DFT results

Q: What does r²SCAN give for AlGe (P21/c)?
A: The net magnetic moment is 0.0 μB per atom.

Q: What does r2SCAN+rVV10 give for triclinic Ba16Sn7CS32 (P1)?
A: The holes' distance to the next band at their edge is 0.06 eV, the holes' least distance to the next band, among the states near their edge is 0.02 eV and the distance from the holes' edge to the other spin's is 0.00 eV.

Task: estimate the HSE06 result for orthorhombic ZrP2S7 (Fddd).
Answer: calculated band gap 2.5 eV

Task: estimate the the study of a defect (r2SCAN, against HSE06's band edges) result for interstitial P in Ru2Si3 (Pbcn).
Answer: defect's formation energy in mid-gap, under the growth that favours it 2.30 eV and interstitial's formation energy in mid-gap, from its element 1.84 eV

Task: estimate the r²SCAN result for trigonal Ca2CuIn3 (P3m1).
Answer: shear modulus 28 GPa and Young's modulus 71 GPa

Q: What does r2SCAN+rVV10 give for tetragonal Pb4Sn11WTe16 (I4/mmm)?
A: The shear modulus is 21 GPa and the Young's modulus is 54 GPa.

Q: What does r²SCAN give for monoclinic FeCr2Te4 (C2/m)?
A: The bulk modulus is 47 GPa.

Task: estimate the r²SCAN result for cubic Sc3ReO (Pm-3m).
Answer: bulk modulus 140 GPa

Task: estimate the a search for surface states (r2SCAN+rVV10) result for tetragonal MgHgSn2P4 (I-4) (face: (1 1 0)).
Answer: calculated gap at the face 0.94 eV

Task: estimate the r2SCAN+rVV10 result for monoclinic MnGa15Bi8P8 (C2).
Answer: volume 25 Å³ per atom

Q: What does HSE06 give for monoclinic Ga4TiO8 (C2/m)?
A: The calculated least direct gap is 4.27 eV.

Task: estimate the a search for surface states (r2SCAN) result for rhombohedral In3GaO6 (R-3) (remark: may differ on a face or cut of like energy).
Answer: calculated reach of empty surface states into the gap 0.19 eV, calculated reach of filled surface states into the gap 0.87 eV and calculated part of the gap that surface states fill 1.06 eV